DFT results

| compound | space group | method | lattice constant a [Å] | lattice constant b [Å] | lattice constant c [Å] | density [g/cm³] | mean distance to the nearest neighbour [Å] |
|---|---|---|---|---|---|---|---|
| SnZnO₂ | Pmma | rev-vdW-DF2 | 5.526 | 5.541 | 4.736 | 4.949 | 2.072 |